Calculated properties

At the PBEsol ΔSCF on r²SCAN+rVV10 geometries level, a C atom (in C3H7Cl2Si; bonded to 2 H, C and Si) of reacted Si(nPr)Cl3 (split into C3H7Cl2Si (on Ru) and Cl (on Ru)) on adsorbate-free Ru(0001) (coverage 0.99 per nm²) (remark: not checked against measurements; other products may be lower) shows a core-level C 1s binding-energy shift (relative to C bonded to 2 H, C and Si in gaseous Si(nPr)Cl3, after adding the adsorbate-free surface's work function) of -1.50 eV.